1. alpha-Ta2C(01-11) slab: r2SCAN+rVV10 surface energy γ 3.01 J/m²
2. orthorhombic CdZn7In8Al8O32(001) slab (Fmm2, no. 42): DFT-r2SCAN surface energy γ 1.34 J/m²
3. triclinic In3Al8BiSb12 (P1, no. 1): HSEsol bandgap calculated with spin–orbit coupling (SOC) 0.63 eV, calculated density 5.00 g/cm³, energy relative to the most stable decomposition products 49 meV/atom
4. monoclinic Ni7Pt5(13-1) slab (P2, no. 3): RPBE E_ads(H) from RPBE -0.38 eV
5. orthorhombic TiNb2(131) slab (Cmcm, no. 63): DFT-PBEsol electron work function 4.58 eV
6. rock-salt CoO: r2SCANh computed band gap 2.62 eV
7. rhombohedral Mg2NiZn3 (R-3m, no. 166): r2SCAN+rVV10 formation enthalpy -0.24 eV/atom
8. Ta2V3Mn (R-3m): DFT-PBEsol magnetic moment per atom 0.00 Bohr magnetons per atom
9. MgMoN2 (P63/mmc), bands: hse06, direction: fastest, kelvin: 300, field: 100, length: 50: ensemble Monte Carlo (on r2SCAN's valleys corrected by HSE06) (remark: with couplings borrowed from higher states, still rising where the simulation ends) peak electron drift velocity 1.45 10⁷ cm/s
10. orthorhombic CsNdZnTe3 (Cmcm, no. 63): DFT-HSE06 (remark: 4f levels left out) computed minimum direct band gap 2.10 eV, bandgap calculated with spin–orbit coupling (SOC) 1.87 eV
11. trigonal Cr3TiTe8 (P-3m1, no. 164): r2SCAN+rVV10 magnetic moment per atom 0.64 Bohr magnetons per atom
12. orthorhombic PaMnSi2 (Pnma, no. 62): r2SCAN+rVV10 magnetic moment per atom 0.00 Bohr magnetons per atom
13. trigonal LiHf3Se6 (P-3m1, no. 164): rev-vdW-DF2 calculated density 7.45 g/cm³, energy relative to the most stable decomposition products 12 meV/atom, electronic DOS g(EF) 0.26 per eV per atom
14. CaCu2S2 (P-3m1): r2SCAN+rVV10 calculated density 4.56 g/cm³, energy relative to the most stable decomposition products 15 meV/atom, cohesive energy per atom 4.43 eV/atom
15. B11 TiAu (P4/nmm), (110) surface: DFT-PBEsol electron work function 4.59 eV
16. orthorhombic Sc5Rh2Ga4 (Pbam, no. 55): DFT-r2SCAN magnetic moment per atom 0.00 Bohr magnetons per atom